{"formula": "CsCl-type ScCu", "xc": "DFT (LDA)", "density of states within about 0.2 eV of the Fermi energy [states/eV per atom]": 0.664, "⟨vF⟩ [10⁵ m/s]": 4.893, "G_VRH [GPa]": 43.92, "isotropic Young's modulus in the Voigt–Reuss–Hill (VRH) scheme [GPa]": 116.0, "C11 [GPa]": 148.8, "C12 [GPa]": 86.88}
{"formula": "Pt3NbS4Se4", "sg": "P3m1", "xc": "optB88-vdW", "theoretical bandgap energy [eV]": 0.00}
{"formula": "HfZrVSe6", "case": "free-standing 2D crystal", "xc": "PW91", "net spin moment [Bohr magnetons per atom]": 0.20}
{"formula": "Sc8AlInN10", "sg": "P-1", "xc": "DFT-PBEsol", "remark": "doubtful: it includes the strain energy of another functional's geometry", "heat of formation [eV per atom]": -1.75}
{"formula": "Sr2RuSnO6", "sg": "I4/m", "xc": "DFT-PBEsol", "density of states at the Fermi level [states/eV per atom]": 0.634, "spin polarization ratio near the Fermi energy [%]": -100, "largest atomic spin magnetic moment [μB]": 1.376}
{"formula": "Si2As3PO14", "sg": "P1", "case": "-1% biaxial strain in the (001) plane", "xc": "DFT-PBEsol", "a-axis length [angstrom]": 4.449, "b [angstrom]": 6.427, "c-axis lattice parameter [angstrom]": 7.437, "density [g/cm^3]": 4.326, "average nearest-neighbor distance ⟨dNN⟩ [angstrom]": 1.656, "shortest Si–neighbor distance in the first coordination shell [angstrom]": 1.755}
{"formula": "BaAgBi", "sg": "P6_3/mmc", "case": "at 1 GPa", "xc": "optB86b-vdW", "theoretical bandgap energy [eV]": 0.00}
{"formula": "Li2Fe3SbO8", "sg": "Cc", "xc": "PBE+U", "V/N [Å^3/atom]": 10.8}